Calculated properties

With LDA, we obtain for a single layer of NbOI<sub>2</sub>-type NbOI<sub>2</sub> (in a form with no polar shift, on the polar form's lattice) (remark: not checked against measurements; it has no polar well) a relative energy vs. the polar state of 0.0 meV per 8-atom cell.
With r²SCAN, we obtain for NbOI<sub>2</sub>-structured monolayer NbOCl<sub>2</sub> (at +2% strain along the halogen-bridged axis with the other axis held, in a form with no polar shift, on the polar form's lattice) (remark: not checked against measurements) a relative energy vs. the polar state of 53.54 meV per 8-atom cell.